First-principles data

formula & symmetry & case & theory & strain enthalpy (at 1% tensile strain) [meV/atom] & strain enthalpy (at 2.5% tensile strain) [meV/atom] & strain enthalpy (at 5% tensile strain) [meV/atom] & strain enthalpy (at 7.5% tensile strain) [meV/atom] \\
\hline
RuSi & Pm-3m & under a constant hydrostatic pressure of 4 GPa, in tension along [100], other stresses relaxed, stress and strain counted from the hydrostatic state & r²SCAN & 1.8 & 11.1 & 42.2 & 88.2 \\